Calculated properties

r2SCAN + dilute-defect thermodynamics run on Ni5Al3 in Cmmm, point defect Ni_Al, site of multiplicity 2 and symmetry mmm, with the a axis shorter than b (remark: not checked against measurements) finished: effective formation energy at 300 °C in the stoichiometric crystal = 0.43 eV, apparent defect formation energy at 300 °C, 0.2 at.% excess Al = 0.86 eV, apparent defect formation energy at 300 °C, 0.2 at.% excess Ni = 0.00 eV
RPBE + dilute-defect thermodynamics run on Zr3Al in Pm-3m, zirconium antisite on the aluminum site paired with aluminum interstitial, lowest such form found (remark: not checked against measurements) finished: effective formation energy at 300 °C in the stoichiometric crystal = 3.95 eV, apparent defect formation energy at 300 °C, 0.2 at.% excess Al = 4.14 eV, apparent defect formation energy at 300 °C, 0.2 at.% excess Zr = 3.75 eV
RPBE + dilute-defect thermodynamics run on Ti5Si3 (pentatitanium trisilicide) in P63/mcm, point defect Ti_i, in an open site, not as a dumbbell, lowest such form found (remark: not checked against measurements) finished: effective formation energy at 300 °C in the stoichiometric crystal = 2.81 eV, apparent defect formation energy at 300 °C, 0.2 at.% excess Si = 3.69 eV, apparent defect formation energy at 300 °C, 0.2 at.% excess Ti = 2.26 eV
PBEsol + dilute-defect thermodynamics run on NiAl (nickel monoaluminide) in Pm-3m, point defect V_Ni (remark: the same calculation in r2SCAN missed its lab check on diffusion in compounds) finished: effective formation energy at 300 °C in the stoichiometric crystal = 0.67 eV, apparent defect formation energy at 300 °C, 0.2 at.% excess Al = 0.00 eV, apparent defect formation energy at 300 °C, 0.2 at.% excess Ni = 1.00 eV
RPBE + dilute-defect thermodynamics run on Ni2Si (dinickel silicide) in Pnma, point defect Si_Ni, site of multiplicity 4 and symmetry .m., lowest such form found (remark: not checked against measurements) finished: effective formation energy at 300 °C in the stoichiometric crystal = 2.24 eV, apparent defect formation energy at 300 °C, 0.2 at.% excess Ni = 3.05 eV, apparent defect formation energy at 300 °C, 0.2 at.% excess Si = -0.15 eV
RPBE + dilute-defect thermodynamics run on Al3Ti in I4/mmm, Ti on Al's site, site of multiplicity 4 and symmetry -4m2, D022 structure (remark: not checked against measurements) finished: effective formation energy at 300 °C in the stoichiometric crystal = 1.65 eV, apparent defect formation energy at 300 °C, 0.2 at.% excess Al = 2.87 eV, apparent defect formation energy at 300 °C, 0.2 at.% excess Ti = 0.42 eV
RPBE + dilute-defect thermodynamics run on Os2Al3 in I4/mmm, Os on Al's site paired with interstitial Al, lowest such form found (remark: not checked against measurements; uses lower magnetic states in which it wasn't relaxed) finished: effective formation energy at 300 °C in the stoichiometric crystal = 6.01 eV, apparent defect formation energy at 300 °C, 0.2 at.% excess Al = 6.78 eV, apparent defect formation energy at 300 °C, 0.2 at.% excess Os = 5.24 eV
PBEsol + dilute-defect thermodynamics run on TaSi2 in P6222, Si on Ta's site (remark: not checked against measurements) finished: effective formation energy at 300 °C in the stoichiometric crystal = 3.24 eV, apparent defect formation energy at 300 °C, 0.2 at.% excess Si = 0.06 eV, apparent defect formation energy at 300 °C, 0.2 at.% excess Ta = 6.44 eV